[r²SCAN] HfO₂-on-SiO₂ double layer on Si(110), Si dangling bond (backed by three Si, a centre of the Pb family) near the interface, 0.9 Å into the Si from interface 1, the upper (110) face of Si against SiO2, total charge 0, reaction: Si• + H2 → Si-H + H (remark: one path at one site in one model; the same calculation in HSE06 missed its lab check): reaction energy for infinitely separated reactants and products = 1.66 eV
[HSE06 ΔSCF on r2SCAN geometries] Ge, In–F complex (In_Ge–Fᵢ), at the measured lattice, charge 0, atom: F with 1 Ge at 1.85 Å and 1 In at 2.14 Å, part of the defect (remark: such values missed their lab check, which had only other elements; one k-point can split like atoms by about 0.3 eV): F 1s core-level shift with respect to the fluorine interstitial in the -1 charge state = 3.03 eV
[r2SCAN+rVV10] Sc-doped layered hexagonal Zn₀.₆₇Mg₀.₃₃O with charge-compensating cation vacancies (Sc on 4.17%, vacancies on 2.08% of cation sites), layers held flat, fully relaxed, single Zn₂₉Mg₁₆Sc₂O₄₈ SQS (remark: not checked against measurements): total energy relative to the wurtzite structure = 10.3 meV per formula unit
[LAK on r2SCAN geometries] amorphous 2:3:1 indium-gallium-zinc oxide, Ga atom (bonded to 4 O; 3.15 Å from the defect) at an O vacancy with one H 4.2 Å away (charge -1; as H on metal; the missing O was bonded to 2 In and 2 Ga; the metals nearest to the vacant site are In at 1.6 Å, Zn at 1.8 Å, Ga at 1.9 Å, Ga at 3.1 Å and Ga at 3.6 Å) (remark: such values missed their lab check; a learned potential made the glass; it may ionize in a larger cell; metals trap two of the electrons, and in HSE06 such forms are almost never as stable as charge +1): ⁷¹Ga quadrupole coupling constant (C_Q) = -22.3 MHz
[r²SCAN] non-crystalline Ga-Zn oxide of metal composition Ga:Zn = 5:1, O atom (bonded to 2 Ga and 1 Zn; 2.89 Å from the defect) at interstitial H (charge -1; as H on metal; nearest metals Ga at 1.7 Å, Zn at 1.7 Å, Ga at 3.0 Å, Ga at 3.1 Å and Ga at 3.2 Å) (remark: not checked against measurements; a learned potential made the glass; usually not the lowest form at this charge; includes a lasting rearrangement of the glass; without the cell's charged background, about 0.2 eV higher per unit of positive charge; with the core hole its sign may differ): initial-state ΔBE(O 1s) vs. the O mean in the defect-free film = -0.14 eV, initial-state chemical shift of the O 1s XPS binding energy from the same atom's defect-free value = -0.18 eV
[DD-PBE0 on HSE06 geometries] HfZrO4 [Pc], C on O's site next to Mg on Hf's site, polar orthorhombic phase, Hf and Zr in alternate (001) planes, charge +1, spin 1/2, on the O site with 2 Hf and 1 Zr at a mean 2.11 Å, about C1 symmetry, nucleus: C with 2 O at 1.38 to 1.41 Å, 1 Mg at 2.23 Å and 1 Hf at 2.26 Å, part of the defect and with the most spin (remark: this charge is never the stable one): ¹³C Fermi contact term a = 66.9 MHz, dipolar part of the ¹³C hyperfine interaction, (A∥ − A_iso)/2 = 60.2 MHz, integrated spin magnetization in the atom's Voronoi volume = 0.560 electrons
[r²SCAN] cubic Ga1 Sb1 [F-43m], under (111)[11-2] shear, all other stress components relaxed: relative change in shear-plane spacing at 1.4% shear strain = 0.0 %, relative change in shear-plane spacing at 3.5% shear strain = 0.0 %, relative change in shear-plane spacing at 7% shear strain = 0.1 %, relative change in shear-plane spacing at 10.5% shear strain = 0.2 %, relative change in shear-plane spacing at 14% shear strain = 0.2 %, relative change in shear-plane spacing at 17.5% shear strain = 0.3 %
[r²SCAN] migration of oxygen in the plane of the coincidence interface between Ir(111) and the N-terminated (111) face of TiN, periodic interface cell with 16:13 surface cells, 13.9° between the lattices, TiN strain 0.8% × 0.8% (remark: this method missed its lab check; an idealized interface; metastable, as the host can rebuild around the defect; some host atoms leave their sites in the lowest form): migration activation energy E_m of the O interstitial along [-101] = 1.75 eV, migration activation energy E_m of the O interstitial along [1-21] = 1.75 eV
[transition-state theory on PBEsol with r2SCAN+rVV10's prefactor] Si/1T-HfSe₂ monolayer (single adatom) (remark: the same calculation in r2SCAN+rVV10 missed its lab check on barriers): jump rate per path along the easiest diffusion direction at 25 °C = 350 s⁻¹, jump rate per path along the easiest diffusion direction at 100 °C = 39000 s⁻¹, jump rate per path along the easiest diffusion direction at 250 °C = 8.6e+06 s⁻¹, jump rate per path along the easiest diffusion direction at 400 °C = 1.7e+08 s⁻¹
[r2SCAN+rVV10] trigonal S2 Sn1 [P-3m1], 1T phase, slip plane (0001), shear direction [-1100], remaining stresses relaxed to zero (remark: the indices depend on the axes' setting, which may be turned 180° about c from the usual one): ΔV/V_0 at shear strain γ = 14% = 4.6 %, ΔV/V_0 at shear strain γ = 17.5% = 6.5 %
[r2SCAN on HSE06 geometries] tetragonal SrTiO3 [I4/mcm], Rh on Ti's site, charge +1, spin 1, about C1 symmetry, nucleus: O with 1 Ti at 1.92 Å, 1 Rh at 1.99 Å and 2 Sr at 2.71 Å, 1.99 Å from the atom with the most spin (remark: some of the distortion may be the host's own): ¹⁷O quadrupolar coupling constant C_Q = -5.21 MHz, integrated spin magnetization in the atom's Voronoi volume = 0.024 electrons
[PBEsol on r2SCAN geometries] an extra Mn atom in amorphous Si3N4, charge +3, Fermi level at mid-gap, mean over cells' lowest sites (remark: not checked against measurements; a learned potential made the glass; charge or spin leaves the guest in some cells; the guest binds to a flaw of the glass in some cells; the glass settled further in some cells; this method may prefer other sites): E_sol (ref. bulk Mn) = 3.02 eV, solution energy with a gas-phase Mn atom as reference = -1.53 eV
[DD-RSH-CAM] triclinic ordered GeSe₀.₇₅S₀.₂₅ [P-1], Si replacing S (Si_S), alloy with an ordered atomic arrangement (remark: this charge state isn't settled): Si–Ge nearest-neighbour bond length for charge -1 = 2.47 Å, off-center displacement of Si (charge state -1) = 0.19 Å, Si–Ge nearest-neighbour bond length for charge -2 = 2.47 Å, off-center displacement of Si (charge state -2) = 0.13 Å
[ωB97M-V//r2SCAN+rVV10] SnF₄(001), ligand transfer F* + TiCl4 → Cl* + TiFCl3, which hands Cl to a top Sn atom (originally bonded to 6 F; already with 1 Cl in place of as many F), cell area 1.65 nm² (remark: r2SCAN+rVV10 missed its lab check on barriers; a lower path may exist; the product has a lower form; the saddle may be that of another motion): max_(i<j) (E_j − E_i) along the reaction path, including desorption = 1.82 eV
[r²SCAN] 3C-SiC [F-43m], interstitial Si, 3C polytype, charge 0, C2v symmetry: shortest Si–C bond length at the defect = 1.770 Å, total magnetic moment (spin contribution) = 0 μB
[r2SCAN ΔSCF on r2SCAN+rVV10 geometries] pristine iridium (111) substrate, Cl atom (bonded to Si, and to Ir of the surface) of intact adsorbed SiCl2, adsorbed at an areal density of 0.98/nm² (remark: its lab check passed, but had no case like this; at best metastable, as a reacted form is lower): Cl 2p3/2 core-level binding energy (CLBE, Fermi-level reference, aligned to one measured peak) = 198.76 eV